{"compound": "gas-phase dissociative ionization e⁻ + SiMe3(hfac) → SiMe3⁺ + hfac + 2 e⁻", "system": "hfac: hexafluoroacetylacetonato", "method": "PBE0-D3(BJ)//ωB97X-D3(BJ)", "remark": "not checked against measurements", "0 K thermochemical limit for the reaction [eV]": 10.65}
{"compound": "gas-phase dissociative electron attachment e⁻ + GeCl3(OEt) → GeCl2(OEt) + Cl⁻", "method": "CCSD(T)//ωB97X-D3(BJ)", "remark": "not checked against measurements", "0 K thermochemical limit for the reaction [eV]": 0.44}
{"compound": "gas-phase dissociative electron attachment e⁻ + IrCp(vtms)(CO) → IrCp(vtms)⁻ (rearranged) + CO", "system": "vtms: vinyltrimethylsilane", "method": "PBE0-D3(BJ)//ωB97X-D3(BJ)", "remark": "not checked against measurements", "0 K thermochemical limit for the reaction [eV]": 1.55}
{"compound": "gas-phase dissociative electron attachment e⁻ + PtHMe(cod) → PtMe(cod) + H⁻", "system": "cod: 1,5-cyclooctadiene", "method": "r²SCAN-D4//ωB97X-D3(BJ)", "remark": "not checked against measurements", "0 K thermochemical limit for the reaction [eV]": 2.77}
{"compound": "gas-phase dissociative electron attachment e⁻ + BCl2(hfac) → BCl(hfac)⁻ + Cl", "system": "hfac: hexafluoroacetylacetonato", "method": "r²SCAN-D4//ωB97X-D3(BJ)", "remark": "not checked against measurements", "0 K thermochemical limit for the reaction [eV]": 0.54}
{"compound": "the gas-phase dissociative electron attachment e⁻ + Hf(NiPr2)(OMe)3 → Hf(NiPr2)(OMe)2⁻ + OCH3", "method": "B2GP-PLYP-D3(BJ)//ωB97X-D3(BJ)", "remark": "not checked against measurements", "0 K thermochemical limit for the reaction [eV]": 4.95}
{"compound": "gas-phase dissociative ionization e⁻ + Ti(NMe2)3(SMe) → Ti(NMe2)3⁺ + SMe + 2 e⁻", "method": "B2GP-PLYP-D3(BJ)//ωB97X-D3(BJ)", "remark": "not checked against measurements", "0 K thermochemical limit for the reaction [eV]": 8.96}
{"compound": "the gas-phase dissociative electron attachment e⁻ + TiCl3(OAc) → TiCl3⁻ + OAc", "method": "CCSD(T)//ωB97X-D3(BJ)", "remark": "not checked against measurements; some of this molecule's thresholds have a large triples correction", "0 K thermochemical limit for the reaction [eV]": 2.37}